## solid Pt(C10H5F7NO)2 (C10H5F7NO has SMILES [O-]C(=Cc1ccccn1)C(F)(F)C(F)(F)C(F)(F)F), molecular crystal, sp. gr. P21/c, Z(primitive) = 2, assumed isotypic with the Pd analogue
rev-vdW-DF2 results
mean r(Pt–O): 2.002 angstrom
mean r(Pt–N): 2.039 angstrom
closest intermolecular F···H contact: 2.41 angstrom
closest intermolecular C···H contact: 2.79 angstrom
intermolecular d$_{min}$(C···C): 3.41 angstrom
closest intermolecular Pt···C contact: 3.57 angstrom